Computed values

Calculations on wurtzite Al0.67Sc0.33N with Y on 8.33% of the cation sites (stress-free, one quasi-random Al28Sc16Y4N48 cell) with DFT-HSE06 yield a static k value perpendicular to the c-axis at fixed strain of 9.84 and an εzz (static, z ∥ c) at constant strain of 13.78.
With r2SCAN+rVV10, we obtain for the reaction Si-O + H2 → Si-H + H-O of one molecule with one Si-O bond in organosilicate glass (SiCOH) with one methyl group to three Si (modelled as Si30C10O55H30) (at one 1.63 Å bond picked for a low product, with the attacked Si bonded to 3 O and 1 C, and the leaving O to 2 Si at an angle of 145° to the bond, with the molecule beside it, before it reacts) (remark: the glass is a bond-switching model) a net Bader charge of the silicon atom under attack of 3.16 e, a net atomic charge of the leaving O from Bader analysis of -1.64 e, a Bader charge q of the attacking H from the incoming molecule of -0.02 e and an atoms-in-molecules (AIM) net charge of the transferred hydrogen of 0.02 e.
Calculations on an ordered monolayer of the alcohol C4H10O (R-OH → RO* + ½ H2, R = butyl) on bare W(110) (4.04 molecules per nm², 2 per cell) with BEEF-vdW on rev-vdW-DF2 geometries (remark: not checked against measurements) yield a ΔE_rxn per molecule (vs uncoated surface + gas, negative if favourable) of -1.49 eV and a WF of the uncoated surface of 5.07 eV.
Calculations on the etch step (*Ge)3GeH + HF(g) + H2O(g) → (*Ge)2GeHF + *GeH + H2O(g) (HF breaking the Ge-Ge back bond, with H2O as the proton's relay) on H-covered Ge(111) with one adatom bound to each topmost Ge (supercell cross-section 1.25 nm²) with transition-state theory on r2SCAN+rVV10 (remark: this method missed its lab check on barriers) yield a log10 k (k in s⁻¹, reaction from the adsorbed state, 25 °C) of -24.7, a log10 k (k in s⁻¹, reaction from the adsorbed state, 250 °C) of -9.3 and a log10 k (k in s⁻¹, reaction from the adsorbed state, 600 °C) of -1.1.
Calculations on the reaction SiH4* + Cl* → SiH3* + HCl* on Co/Si-terminated CoSi(100) precovered with 8.5 Cl per nm² (cell cross-section 1.17 nm^2) with r2SCAN+rVV10//rev-vdW-DF2 (remark: not checked against measurements; the surface itself rearranges; the layer rearranges into a higher form than its reference, and a lower one may exist; the slab's lower magnetic state isn't used) yield a reaction energy with each species adsorbed separately of -0.39 eV.
Calculations on a Ge2O≡Si• center near the interface of HfO2/SiO2 with Si0.75Ge0.25(001) coherently strained to Si (0.4 Å into the Si0.75Ge0.25 from interface 4, the lower (001) face of Si0.75Ge0.25 against SiO2, total charge 0, reaction: Si• + H2 → Si-H + H) with DFT-HSE06 (remark: one path at one site in one model; the released atom ends up bonded, not free; this method missed its lab check) yield a forward activation energy of 1.00 eV.
Calculations on the reaction SiH2Br2(g) → SiH2Br* + Br* (dissociative adsorption) at the two atoms of one dimer (bare Si and bare Si) on (2×1)-reconstructed Si(001) slab with the remaining surface sites capped by Cl atoms (slab area 2.36 nm² per cell) with rev-vdW-DF2//r2SCAN+rVV10 (remark: not checked against measurements) yield an initial-state adsorption energy ΔE_ads (negative if energetically favourable) of -0.83 eV and a reaction energy ΔEr with respect to the isolated reactants of -2.26 eV.
With ωB97M-V/SMD//B3LYP-D4, we obtain for the aqueous cleavage of the In-O bond of InF2(H2O)-OIn(OH)2(H2O) (a cluster model of In2O3) by acid hydrolysis with H3O⁺ (3 further explicit waters, etchant at 1 mol/L, hydrolysis) (remark: this method missed its lab check; the change with temperature is unreliable; the metal has fewer neighbors than in many solids, so may react far more easily than its film; the metal may hold too few waters; ωB97M-V's barriers on metals are below measured ones; forms with a further bridge, which can be much lower, were left out) a Gibbs free energy barrier at 80 °C (largest rise from the reactants or any preceding minimum) of 54.6 kJ/mol, a lg(k/s⁻¹) per bond from Eyring theory at 80 °C and c(etchant) = 1 mol/L of 4.8, a Gibbs free energy barrier at 160 °C (largest rise from the reactants or any preceding minimum) of 56.8 kJ/mol and a lg(k/s⁻¹) per bond from Eyring theory at 160 °C and c(etchant) = 1 mol/L of 6.1.
With rev-vdW-DF2//r2SCAN+rVV10, we obtain for the reaction [C2H3O2]* + Ru(tmm)(CO)3 → [C2H3O2]Ru(tmm)(CO)2* + CO (Ru(tmm)(CO)3 = tricarbonyl(trimethylenemethane)ruthenium) at a full inhibitor layer of acetic acid (bound by AcOH + OH* → C2H3O2* + H2O; 4.5 per nm²), less one molecule per cell, on hydroxylated monoclinic ZrO2(-111) with 4.5 bridging OH nm⁻² (simulation cell cross-section 1.33 nm²) (remark: not checked against measurements; an unconfirmed saddle) a ΔETS (vs. separated reactants) of 1.33 eV and a surface reaction barrier starting from the adsorbed state of 2.06 eV.
Calculations on the reaction 2 Ni(dmap)2(g) + SiH3CH3(g) → Ni2Si(s) + 4 CH3N(CH3)CH2C(CH3)O(g) + 3 H2(g) + CH4(g) (dmap: 1-dimethylamino-2-propoxide) with rev-vdW-DF2 (remark: this method missed its lab check, putting depositions too far uphill) yield an electronic energy change of the reaction, ΔE of -0.02 eV, a ΔrG at 200 °C, pi = 1 bar for every gas of -4.93 eV, a ΔrG at 300 °C, pi = 1 bar for every gas of -5.82 eV and a ΔrG at 400 °C, pi = 1 bar for every gas of -6.71 eV.
With DFT-r2SCAN, we obtain for an N vacancy in a stack of monoclinic ZrO2(010) between TiN(001) electrodes with 5.5 more O per nm² (outermost electrode layer at interface 1, site coordinated by 5 Ti, 9.2×10¹³ cm⁻²) (remark: one site in one model; the defect moves or rebonds away from this site) a shortest distance across the vacancy, Ti-Ti of 3.08 Å.
Calculations on the reaction Si-O + HCl → Si-Cl + H-O of one molecule with one Si-O bond in Si22C22O33H66 supercell representing low-k OSG (SiCOH) with one terminal methyl per Si (at one 1.64 Å bond picked for a low transition state, with the attacked Si bonded to O at 1.62, O at 1.64, O at 1.65 and C at 1.84 Å, and the leaving O to 2 Si at an angle of 127° to the bond) with rev-vdW-DF2 on r2SCAN+rVV10 geometries (remark: not checked against measurements; the glass is a bond-switching model) yield an insertion energy of the intact molecule from the gas phase to a site beside the bond in the empty glass of -0.49 eV.
Calculations on an isolated pair of neutral N atoms (lowest electronic state found, spin-unrestricted) with scalar-relativistic r2SCAN yield a difference between the numbers of majority- and minority-spin electrons at 0.6 Å of 0.00, a difference between the numbers of majority- and minority-spin electrons at 0.7 Å of 0.00, a difference between the numbers of majority- and minority-spin electrons at 0.8 Å of 0.00, a difference between the numbers of majority- and minority-spin electrons at 0.9 Å of 0.00 and a difference between the numbers of majority- and minority-spin electrons at 1 Å of 0.00.
With DFT-r2SCAN, we obtain for W solute at the (10-11)[1-210] symmetrical tilt grain boundary in hcp Ru (Ru-site substitution, d = 2.3 Å from the GB plane, GB area per solute 0.66 nm²) (remark: this method missed its lab check) an impurity segregation energy with respect to the substitutional position in bulk Ru (negative = attractive) of -0.05 eV.
With r2SCAN with half a core hole, we obtain for an O atom (neighbours Zn at 1.95 Å (which has 4 O), Zn at 1.96 Å (4 O), In at 2.16 Å (6 O), In at 2.51 Å (5 O)) in amorphous In-Ga-Zn oxide (In:Ga:Zn = 2:1:2) (defect-free, quenched sample 3, 1 eV broadening, energy scale calibrated to ZnO's measured peak) (remark: not checked against measurements; a learned potential made the glass) an O K-edge absorption cross section at the 1st of 4 peaks of 1.02 Mb, an oxygen K-edge photoabsorption cross section at peak 2 of 4 of 0.89 Mb, an O K-edge XANES peak cross-section (peak 3 of 4) of 0.78 Mb and a maximum cross-section of the 4th of 4 peaks in the O K-edge absorption spectrum of 0.48 Mb.
Calculations on an O atom (neighbours Ga at 1.83 Å (which has 4 O), Zn at 2.02 Å (5 O), In at 2.06 Å (5 O)) in InGaZnO4 (amorphous) (undefected host, quenched structure no. 5) with HSE06 ΔSCF on r2SCAN geometries (remark: not checked against measurements; a learned potential made the glass) yield an O 1s chemical shift in binding energy, referenced to the average of all O sites in the defect-free film of -0.47 eV.
With rev-vdW-DF2, we obtain for a layer of Br adatoms on ScSi(010) with Sc/Si termination (c < a < b setting) (cell cross-section 1.16 nm^2) (remark: not checked against measurements; the program warned about an electronic state) an integral formation energy per adsorbate at 7.7 nm⁻², referred to gaseous Br2 of -2.52 eV and an integral formation energy per adsorbate at 8.6 nm⁻², referred to gaseous Br2 of -2.33 eV.
With HSE06 on r2SCAN geometries, we obtain for a Ga atom (bonded to 4 O at 1.79 to 1.89 Å) in amorphous Ga2O3 (defect-free, quenched sample 2) (remark: such values missed their lab check; a learned potential made the glass; the sign means little, as η is near 1) a ⁷¹Ga quadrupole coupling constant (C_Q) of 14.7 MHz.
Calculations on iodine incorporated at one Si lattice site 3.1 Å beneath the PtSi(011) surface (Si-terminated) (axis convention b < a < c) with rev-vdW-DF2 (remark: this method missed its lab check on pure metals) yield an energy to replace one silicon atom with iodine, referred to gaseous HI less half a molecule of H2 and to solid silicon of 3.57 eV and an energy of the impurity at this site relative to the same kind of site 5.1 Å deep (negative means more stable here) of 0.06 eV.
Calculations on tetragonal (P42/nmc) ZrO2 with Ca on 3.12% of the cation sites and Mo on 3.12% of the cation sites (stress-free, one quasi-random Zr30CaMoO64 cell) with r2SCAN+rVV10 yield an effective coordination of Ca atoms of 7.8, an average bond length of Ca of 2.347 Å, an effective coordination of Zr atoms of 6.7, an average bond length of Zr of 2.153 Å, an effective coordination of Mo atoms of 4.0 and an average bond length of Mo of 1.796 Å.
With DFT-PBEsol, we obtain for polar orthorhombic (Pca21) Hf0.5Zr0.5O2 with Gd on 6.25% of the cation sites, Ge on 3.12% of the cation sites and compensating vacancies on 1.56% of the O sites (stress-free, one quasi-random Zr15Hf14Gd2GeO63 cell, uniform polarization reversal with the polar and spacer layers swapping roles) (remark: the same calculation in r2SCAN+rVV10 missed its lab check; real films switch at far lower fields) a forward-switching intrinsic Ec, from the steepest gradient of the energy–polarization path of 7.4 MV/cm and a backward intrinsic coercive field (maximum-slope estimate from the switching path) of 6.5 MV/cm.
With r2SCAN+rVV10, we obtain for t-phase HfO2 (space group P42/nmc) with 3.12 cation% Si (fully relaxed, single Hf31SiO64 SQS) a V/N_cation of 32.86 Å^3.
Calculations on the clean AlN(10-10) surface after uptake of 4.3 F atoms/nm² (0.93 nm^2 surface supercell) with rev-vdW-DF2//r2SCAN+rVV10 (remark: a rebuilt layer, which a real surface needn't reach) yield a change in the vacuum level from the unmodified surface, with potentials aligned deep in the slab of 1.66 eV.
Calculations on Mo at the Σ11 (113)[1-10] symmetric tilt grain boundary in fcc Ir (one solute atom per 0.86 nm²) with DFT-r2SCAN (remark: not checked against measurements) yield a surface segregation energy from a substitutional site in bulk Ir, solute at its most stable site on either fracture surface (negative if bound) of 0.01 eV.